SiC (space group P6_3mc, No. 186), N interstitial at the C-core 90° basal Shockley partial dislocation, 4H polytype, Burgers vector 1/3⟨1-100⟩, line along ⟨11-20⟩, glide plane (0001), core structure: glide set, with the double-period reconstruction, one defect per 12.3 Å of line | r2SCAN (remark: not checked against measurements) | +1/0 charge-state transition energy at the dislocation core, referenced to the bulk valence band edge 0.98 eV | 0/-1 charge-state transition energy at the dislocation core, referenced to the bulk valence band edge 2.05 eV | bulk defect level (+3/+1) above Ev 0.36 eV | bulk defect level (+1/0) above Ev 0.58 eV | bulk defect level (0/-1) above Ev 1.67 eV